First-principles data

PBE+D3 gives B2PSb (R3m) (+3% uniaxial strain along [0001]) a calculated smallest direct gap of 1.501 eV.

HSE06@PBE predicts that trigonal ordered In<sub>0.5</sub>Ga<sub>0.5</sub>P (P3m1) (+3.6% strain along [0001], no Poisson relaxation) has a calculated smallest direct gap of 1.151 eV. Experimentally, unstrained In0.5Ga0.5P (alloy, F-43m) has a band gap of 1.92 eV (298 K, totally disordered alloy, near 1:1 Ga:In).

HSE06 hybrid DFT gives BeTe (F-43m) (-1% uniaxial strain along [111]) a calculated smallest direct gap of 4.366 eV. In experiments on unstrained BeTe (F-43m), the smallest direct gap is 4.1 eV (298 K).

PET-OMat-S (machine-learned potential) gives MgZnO2 (P3m1) (+2% biaxial strain in the (0001) plane, other dimensions held) an energy relative to the unstrained cell of 8.420 meV/atom and a mean in-plane stress, positive in tension of 5.282 GPa.